## TiN(111), with a full layer of O in the places of the next N, removal of one surface atom as Ti(g), cell area 0.93 nm²
RPBE//r2SCAN+rVV10 results
remark: not checked against measurements; an upper bound
E_rem, lowest value among the sites found, any ligands sourced from the surface: 7.78 eV

## the gas-phase reaction SiF3(NHtBu) → SiF3 + NHtBu
ωB97M-V//PBE0-D3(BJ) results
remark: not checked against measurements
bond dissociation enthalpy at 298 K: 481.1 kJ/mol
ΔG (298 K, 1 bar): 426 kJ/mol
ΔG (500 K, 1 bar): 387 kJ/mol
ΔG (700 K, 1 bar): 348 kJ/mol

## tantalum disilicide (P6222, No. 180), Ta_Si-V_Si pair
r2SCAN + transition-state theory with r2SCAN vibrations results
remark: this method missed its lab check on diffusion in compounds
log₁₀(Dd / cm² s⁻¹) of the defect itself at 300 °C, perpendicular to the c axis: -23.7

## alpha-aluminum(III) oxide (R-3c, No. 167), phosphorus-on-aluminum substitution (PAl), off-centre P configuration, q = -2, n_def = 1 × 10^20 cm^-3, phonon–electron scattering omitted
HSE06 (partly with r2SCAN force constants) + T-matrix and Boltzmann transport results
remark: the same calculation in r2SCAN missed its lab check on dopants that give free carriers; the defect's scattering is probably a little low
average phonon-defect relaxation rate 1/τ at 2 THz, force-constant change only: 3.0 ns⁻¹
average phonon-defect relaxation rate 1/τ at 3 THz, force-constant change only: 48 ns⁻¹
average phonon-defect relaxation rate 1/τ at 4 THz, force-constant change only: 64 ns⁻¹
average phonon-defect relaxation rate 1/τ at 6 THz, force-constant change only: 330 ns⁻¹
average phonon-defect relaxation rate 1/τ at 8 THz, force-constant change only: 260 ns⁻¹
average phonon-defect relaxation rate 1/τ at 12 THz, force-constant change only: 240 ns⁻¹

## H-covered Si(110), reaction GeCl2(g) + H* → GeHCl2* (insertion in a surface bond) at a surface Si atom, 1.25 nm² cell
HSE06-D3(BJ)//r2SCAN+rVV10 results
remark: not checked against measurements
Ea from the adsorbed state: 1.29 eV
apparent activation energy (TS relative to the separated reactants): 0.62 eV
energy barrier of the reverse step: 1.71 eV
overall barrier height, largest energy difference between any state and a later, higher one: 1.29 eV

## ordinary oxygen site in the vicinity of the interface of amorphous SiO2 on amorphous InGaZnO4, 5.6 Å into the amorphous SiO2 from interface 2, total charge +1, reaction: among the atoms of O-H, a step that breaks O-H and forms O-H
r²SCAN results
remark: one path at one site in one model; a more direct path may be much lower; the end is hardly a minimum; only H's modes are counted, with one too many at the saddle; not checked against measurements
ZPE correction to the forward barrier (H): -0.096 eV
ΔZPE of the forward barrier for D: -0.068 eV
zero-point energy correction to the reverse barrier for hydrogen: -0.091 eV
zero-point correction to the reverse barrier with deuterium: -0.064 eV
ΔE_ZPE (reaction, H): -0.006 eV
ZPE correction to ΔE_rxn with D in place of H: -0.004 eV

## platinum (Fm-3m, No. 225), pure shear stress on the (111) plane in the [-1-12] direction
RPBE results
remark: not checked against measurements; sensitive to the electronic smearing; in r2SCAN an instability sets in before the peak
engineering shear strain γ at the ideal shear strength: 16.2 %

## Cu2O(100) with bridging OH at an areal density of 5.6/nm², standing in for copper's native oxide, tricarbonyl(1,3-cyclohexadiene)ruthenium adsorbed, supercell area of 1.43 nm²
r2SCAN+rVV10 results
d_min(O_molecule–H_surface): 2.20 Å
Q_Bader(adsorbate): -0.02 e

## amorphous In-Ga oxide (In:Ga = 2:1), In atom (bonded to 6 O; 3.71 Å from the defect) at interstitial H (charge -1; as H on metal; nearest metals In at 1.9 Å, In at 2.0 Å, In at 2.4 Å, Ga at 2.7 Å and Ga at 3.2 Å)
r²SCAN results
remark: not checked against measurements; a learned potential made the glass; usually not the lowest form at this charge; without the cell's charged background, about 0.2 eV higher per unit of positive charge; with the core hole its sign may differ
initial-state In 1s core-level binding energy shift relative to the In average in the defect-free film: -0.41 eV
ΔEB(In 1s, initial state) with respect to the same site in the defect-free cell: -0.08 eV

## magnesium monoxide (Fm-3m, No. 225), nitrogen–fluorine complex (NO–FO), lowest-energy structure taken separately for each charge
HSE06 results
remark: the supercell may bias an open shell's anisotropy; not checked against measurements
ε(+1/0) − E_VBM at ΔV/V = -1.5% (hydrostatic): 1.993 eV
ε(+1/0) − E_VBM at ΔV/V = +1.5% (hydrostatic): 1.984 eV
charge transition level ε(+1/0) relative to the VBM at -2% biaxial strain in the (001) plane, most favorable defect orientation: 1.952 eV
charge transition level ε(+1/0) relative to the VBM at +2% biaxial strain in the (001) plane, most favorable defect orientation: 1.957 eV
defect level E(+1/0) − Ev in the most stable orientation, uniaxially stressed along [110] to -1% strain: 1.980 eV
defect level E(+1/0) − Ev in the most stable orientation, uniaxially stressed along [110] to +1% strain: 1.968 eV

## wurtzite GaN with Sc on 50% of the cation sites, with the dopants filling whole columns along c, stress-free, Ga24Sc24N48 cell, single domain
r2SCAN+rVV10 results
remark: this method missed its lab check
piezoelectric charge constant d33: 28.6 pm/V
piezoelectric charge constant d31: -10.4 pm/V
piezoelectric charge constant d15: -2.6 pm/V
film piezoelectric modulus d33,f under substrate clamping, along c: 13.31 pm/V

## amorphous In-Ga-Zn oxide (In:Ga:Zn = 1:2:1), In atom (bonded to 6 O; to 5 O without the defect; 3.87 Å from the defect) at an O vacancy (charge +2; the missing O was bonded to 2 In and 1 Ga; nearest metals Ga at 2.0 Å, In at 2.0 Å, In at 2.9 Å, In at 3.4 Å and Ga at 3.5 Å)
r²SCAN results
remark: such values missed their lab check, which had only other elements; a learned potential made the glass; includes a lasting rearrangement of the glass
¹¹⁵In nuclear quadrupole coupling constant (C_Q): 201 MHz
EFG tensor asymmetry: 0.83

## zinc blende AlN with In on 16.7% of the cation sites, stress-free, one quasi-random Al40In8N48 cell
r2SCAN+rVV10 results
remark: not checked against measurements
energy above the wurtzite phase: 15.6 meV per formula unit

## gas-phase reaction Ti(NEtMe)(OMe)3 → TiH(OMe)3 + MeN=CHMe
ωB97M(2)//PBE0-D3(BJ) results
remark: not checked against measurements
ΔH(298 K) of reaction: 168.0 kJ/mol

## free pair of neutral manganese and krypton atoms, lowest electronic state found, relative to the separated-atom limit
scalar-relativistic r2SCAN results
remark: not checked against measurements
interaction potential at an internuclear distance of 2 Å: 2.713 eV
interaction potential at an internuclear distance of 2.2 Å: 1.476 eV
interaction potential at an internuclear distance of 2.4 Å: 0.871 eV
interaction potential at an internuclear distance of 2.6 Å: 0.546 eV
interaction potential at an internuclear distance of 2.8 Å: 0.352 eV
interaction potential at an internuclear distance of 3 Å: 0.227 eV

## one Rh atom on free-standing graphene with a four-atom vacancy (one C plus its three nearest neighbours removed) whose 6 rim atoms each carry one H
HSE06+rVV10 on r2SCAN+rVV10 geometries results
remark: the same calculation in r2SCAN+rVV10 missed its lab check
saddle-point energy for permeation relative to the free atom: -2.17 eV
energy difference between the penetration transition state and an adatom on the pristine sheet, positive if the transition state is higher: -0.90 eV